DFT results

| Crystal | System | Functional | Remark | Binding energy (positive if bound) relative to interstitial H 7.3 Å into the GaAs (Fermi level at the VBM of GaAs) [eV] | Binding energy (positive if bound) relative to interstitial H 7.3 Å into the GaAs (Fermi level at mid-gap of GaAs) [eV] | Binding energy (positive if bound) relative to interstitial H 7.3 Å into the GaAs (Fermi level at the CBM of GaAs) [eV] |
|---|---|---|---|---|---|---|
| an As dangling bond (backed by two Ga and one As) with added H near the interface of Al2O3 on As-terminated GaAs(001) | 1.2 Å into the GaAs from interface 2, the lower As-terminated (001) face of GaAs against Al2O3 | DFT (r2SCAN) | one site in one model; a lower structure may be missing; not checked against measurements | 0.86 | 0.86 | 0.38 |